First-principles data

At the r²SCAN level, a neutral hydrogen interstitial defect (H(i)) in InHg2AgSe4 in I-42m, No. 121 (relative to the pure elements, supercell of 32 atoms) shows a formation energy of 1.1 eV. According to MS-PBEl, Al3PtMg3Ge2 in P-62m, No. 189 (remark: doubtful) has a density of states within about 0.4 eV of the Fermi level of 0.230 states/eV per atom. At the r²SCAN level, Fe substituting for Ru in RuSn2 in I4/mcm (12.5% Fe) shows a density of states within about 0.4 eV of the Fermi level of 0.563 states/eV per atom, a spin polarisation near the Fermi level of -8.82 %, a net spin moment of the cell of 3.104 μB and a largest spin moment on one atom of 2.831 μB. According to LDA, Mo substituting for Zr in Al4Zr2C5 in C2/m (1 in 6) (remark: doubtful: it includes the strain energy of another functional's geometry) has a substitution energy of 2.1 eV. According to r²SCAN, the (10-10) surface of YbZnPb in P63mc (8.1 Å film) (remark: doubtful) has a surface energy of 1.1 J/m2. At the r²SCAN level, the ordered InAs0.25Sb0.75 (010) surface in C2/m, No. 12 (6.2 Å thick layer) shows a mean distance to the nearest neighbour of 2.890 Å, a distance between the film's outermost nuclei of 4.609 Å and a shortest distance between two atoms of 2.769 Å. According to WC, the CuLi4NCl2 (010) surface in Immm, No. 71 (14.7 Å thick layer) (remark: doubtful: the smearing may have much effect on the result) has an ionization potential of 1.8 eV. According to r²SCAN, the HgAg2GeSe3Te (010) surface in Cm, No. 8 (8.4 Å thick layer) has a surface energy of 0.3 J/m2. At the SevenNet-l3i5 (machine-learned potential) level, the Ni5Ti (010) surface in Cmmm, No. 65 (21.1 Å thick layer) shows a surface energy of 1.8 J/m2. At the PBEsol level, a neutral indium-on-silicon antisite defect (InSi) in InCa5Si2 in Fmmm, No. 69 (relative to the pure elements, supercell of 32 atoms) shows a formation energy of 0.6 eV. According to r²SCAN, a neutral iron vacancy (VFe) in BFN in P4/mmm, No. 123 (40-atom supercell) (remark: not the ground state) has a mean outward shift of the defect site's first shell of neighbours of 0.236 Å and a largest shift of a host atom of 0.263 Å. According to r²SCAN, phosphorus replacing nitrogen (PN) in Th2NBiO in I-4m2, No. 119 (1 out of 5) has a lattice constant a of 4.144 Å, a lattice constant c of 13.15 Å, a mean distance from the doped site to its 4 nearest neighbours of 2.659 Å and a change in volume per atom of 3.841 %. According to PBEsol, a neutral yttrium vacancy (VY) in HfY2MgO6 in P2_1/c, No. 14 (relative to the pure elements, supercell of 40 atoms) has a formation energy of 13.0 eV. At the r2SCAN+SOC level, tin replacing aluminum (SnAl) (site 1 of 6) in Al6Cu3Rh in P3m1, No. 156 (1 out of 18) shows a density of states within about 0.4 eV of the Fermi level of 0.199 states/eV per atom. According to HISS, FrLuS2 in R-3m has an elastic constant C44 of 27.13 GPa, a Poisson's ratio (Hill average) of 0.243, a longitudinal speed of sound in a polycrystal of 3.625 km/s, a transverse speed of sound in a polycrystal of 2.112 km/s and an elastic Debye temperature of 228.4 K. According to optPBE-vdW, ZnAl14Ga9Sr6 in C222, No. 21 has a density of states within about 0.4 eV of the Fermi level of 0.260 states/eV per atom. According to PET-OMat-S (machine-learned potential), ordered Ta0.5Nb0.5NiAl2 in Cm, No. 8 has a bulk modulus of 139 GPa. At the TASK level, a neutral Ba interstitial in BaCrSeO6 in C2 (27-atom cell) shows a net spin moment of the cell of 8.001 μB and a largest spin moment on one atom of 2.960 μB. According to HISS+SOC, N substituting for S (next to 3 In and 1 Rh) in RhIn2S4 in Imma (1 in 16) has a density of states within about 0.4 eV of the Fermi level of 0.202 states/eV per atom. At the HSEsol level, Al5Zn2Ba in Immm, No. 71 shows a calculated band gap of 0.0 eV. At the HISS level, the ordered Ba0.5Sr1.5Zn (110) surface in P4mm, No. 99 (5.5 Å thick layer) shows a work function of 2.6 eV. According to PBEsol, the La3NPBi (010) surface in P2_1/m, No. 11 (8.6 Å thick layer) has an electron affinity of 2.5 eV. According to PBEsol, a neutral B interstitial in Sc4CN in C2/m (36-atom cell) has a density of states within about 0.4 eV of the Fermi level of 0.706 states/eV per atom. At the PET-OMat-S (machine-learned potential) level, ordered Rh2Al0.5Ga1.5Ge in Cm, No. 8 shows a bulk modulus of 135 GPa.